Formula & Space group & System & Method & Remark & Result & lab value \\
\hline
NiSnBi & R-3m & (11-20) surface, 8.5 Å thick film & DFT-LDA & doubtful & density of states within about 0.2 eV of the Fermi energy 0.503 states/eV per atom & - \\
TaPt6Ga & P4/mmm & neutral Ta-on-Ga antisite, 32-atom cell & DFT (PBEsol) & - & density of states within about 0.4 eV of the Fermi energy 0.499 states/eV per atom & - \\
RhSn2 & I4/mcm & (101) surface, 8.5 Å thick film & HSE06 hybrid DFT & doubtful: it includes the strain energy of another functional's geometry & surface energy γ 0.89 J/m^2 & - \\
ZrNbSi4 & F222 & - & r2SCAN meta-GGA & - & calculated VBM–CBM gap 0.00 eV & - \\
Nb2WSi6 & C222 & neutral Nb-on-W antisite, 36-atom cell & rev-vdW-DF2 & - & density of states within about 0.4 eV of the Fermi energy 0.306 states/eV per atom & - \\
LiGaO2 & I-42d & (110) surface, 6.3 Å film & HSE06 hybrid DFT & - & calculated direct gap E_g,dir 4.426 eV & bulk LiGaO2 (Pna21): band gap 5.2 eV \\
CaCuSb & P6_3/mmc & neutral antimony vacancy (V_Sb), 24-site supercell & DFT (PBEsol) & - & density of states within about 0.4 eV of the Fermi energy 0.211 states/eV per atom & - \\
RbLuO2 & P6_3/mmc & - & HSE06 hybrid DFT & - & calculated VBM–CBM gap 5.12 eV & - \\
Sn6Se3S2 & C2/m & - & r2SCAN meta-GGA & - & formation energy from the elements -0.28 eV per atom & - \\
Lu2Zr2O7 & C2/m & (110) surface, 10.9 Å film & EV93 & - & ionization energy 6.05 eV & - \\
Ti2Nb & I4/mmm & (001) surface, 13.1 Å film & HISS & - & calculated VBM–CBM gap 0.00 eV & bulk Ti2Nb (phase not stated): band gap 0 eV (a metal, no gap) \\
Sc10Ga3Sb3 & P-62m & neutral antimony vacancy (V_Sb), 32-atom cell, chemical potentials of the pure elements & DFT (PBEsol) & - & defect formation enthalpy ΔH_f 3.81 eV & - \\
InGa3As3Sb & P3m1 & - & r2SCAN meta-GGA & - & unit-cell edge length a 8.320 Å; c-axis length 13.74 Å & - \\
CaMgB8 & Pmn2_1 & - & r2SCAN meta-GGA & - & mean Ca–neighbor distance (11 nearest neighbors) 2.687 Å & - \\
PtCuAl6 & Pmmm & - & DFT-LDA & doubtful & density of states within about 0.4 eV of the Fermi energy 0.371 states/eV per atom & - \\
AgZnGaSe3 & Cm & (010) surface, 4.0 Å film & r2SCAN meta-GGA & - & calculated direct gap E_g,dir 2.294 eV & - \\
NiCu3 & I4/mmm & neutral nickel vacancy (V_Ni), 32-site supercell, μ_Cu at the Cu-rich limit & HSE06 hybrid DFT & doubtful: it includes the strain energy of another functional's geometry & defect formation enthalpy ΔH_f 0.95 eV & - \\
LuFeNO & P4/mmm & (110) surface, 4.6 Å thick film & r2SCAN meta-GGA & doubtful: it includes the strain energy of another functional's geometry & surface energy γ 0.84 J/m^2 & - \\
ScRhAu2 & P4/mmm & neutral scandium vacancy (V_Sc), 32-site supercell & DFT (PBEsol) & - & density of states within about 0.4 eV of the Fermi energy 0.375 states/eV per atom & - \\
Pd8AgZn2 & - & (010) film, ~10 Å thick, indexed on the ordered crystal's axes, outermost Pd replaced by Au & r2SCAN meta-GGA & doubtful & density of states within about 0.2 eV of the Fermi energy 0.591 states/eV per atom & - \\
Pt7PdGe2Si6 & Pm & neutral Pt vacancy (site 2 of 7), 32-atom cell, from the pure elements & SOGGA & doubtful: it includes the strain energy of another functional's geometry & defect formation enthalpy ΔH_f 2.56 eV & - \\
InGa4Te7 & Pmn21 & neutral Ga vacancy (site 1 of 2), 24-atom cell & PBEsol+D3(BJ) & - & calculated energy gap between occupied and unoccupied states 0.000 eV & - \\
KTl2AgH4 & Imm2 & - & r2SCAN meta-GGA & - & calculated VBM–CBM gap 0.77 eV & - \\
SrSnF6 & R-3 & neutral Sr vacancy, 32-atom cell & r2SCAN meta-GGA & - & mean outward NN displacement Δr around the defect -0.024 Å; maximum atomic displacement in the host lattice 0.140 Å & - \\